Calculated properties

Formula & System & Theory & Remark & Zr(film)–Pt(electrode) contacts per unit interface area [per nm²] & Minimum Zr(film)–Pt(electrode) interatomic distance d$_{min}$ [Å] & Interatomic distance averaged over Zr(film)···Pt(electrode) contacts [Å] \\
\hline
short-circuited Pt/o-Hf$_{0.5}$Zr$_{0.5}$O$_{2}$/Pt heterostructure (polar Pca2_1 phase, all layers (111)-oriented) & 6 cation planes thick, ordered alloy, fcc Pt strained to fit the film, abrupt single-domain model, polarization counted from cubic fluorite, with La in place of all the outermost cations and 1/2 O removed for each outermost cation at its top interface, polarized toward the top interface, at the interface that the polarization points away from & r2SCAN+rVV10 & not checked against measurements; an electrode reconstructed & 11.0 & 3.14 & 3.42 \\